Computed values

r²SCAN+rVV10 run on monoclinic C9H13N3OSSn [No. 4] finished: average partial charge on nitrogen by Bader partitioning = -1.02 e, average partial charge on hydrogen by Bader partitioning = 0.04 e, average partial charge on tin by Bader partitioning = 1.80 e, average partial charge on carbon by Bader partitioning = 0.13 e, average partial charge on oxygen by Bader partitioning = -0.72 e, average partial charge on sulfur by Bader partitioning = 0.30 e
r2SCAN run on trigonal ScFe8Al3 [No. 156] finished: average Bader volume per Sc atom = 10.3 Å3, average Bader volume per Fe atom = 14.4 Å3, average Bader volume per Al atom = 11.1 Å3
HSE06 run on trigonal K3NaMn2Cl9 [No. 164] finished: computed E_g (one spin channel) = 5.21 eV
r2SCAN run on orthorhombic La3Mg4Si4 [No. 71] finished: ε_1 at 633 nm = 8.4, imaginary part of the dielectric function at 633 nm = 14
r2SCAN run on tetragonal Mn6AlGe [No. 123] finished: bulk modulus B_0 = 96 GPa
r2SCAN run on cubic NbMnIrAl [No. 216] finished: stiffness coefficient c11 = 407 GPa, stiffness coefficient c12 = 160 GPa, stiffness coefficient c44 = 133 GPa
r²SCAN+rVV10 shifted to the HSE06 gap run on rhombohedral YCuS2 [No. 166] finished: energy at which direct absorption first reaches 1 per micrometre = 3.63 eV, computed absorption onset relative to the band gap = 0.67 eV, energy at which direct absorption first reaches 10 per micrometre = 3.66 eV, direct optical absorption coefficient α at λ = 589 nm = 0.00 per μm, ideal solar cell efficiency for a 0.5 μm thick absorber with direct absorption only = 0.6 %
r2SCAN run on hexagonal LaAuAs [No. 194] finished: density of states at the Fermi level = 0.092 per eV per atom
r²SCAN+rVV10 shifted to the HSE06 gap run on P2Se [Cm] finished: computed absorption onset relative to the band gap = 0.81 eV, energy at which direct absorption first reaches 10 per micrometre = 2.65 eV, direct optical absorption coefficient α at λ = 589 nm = 1.4 per μm, ideal solar cell efficiency for a 0.5 μm thick absorber with direct absorption only = 12.3 %
r²SCAN+rVV10 run on rhombohedral KNa2PuI6 [No. 146] finished: ΔE_f = -1.47 eV atom⁻¹
r²SCAN + spin-orbit coupling run on SrBi2Nb2O9 [Cmc21] finished: SOC-induced valence-band spin splitting = 0.00 meV, spin splitting of the conduction band = 6 meV, SOC-induced spin-splitting parameter α (conduction band) = 0.18 eV Å
HSE06 run on monoclinic BaRu2O8 [No. 12] finished: largest principal hole effective mass = 50 mₑ, effective hole mass for density of states calculations = 4.6 mₑ, effective density of states for holes at room temperature = 2.5e+20 cm^-3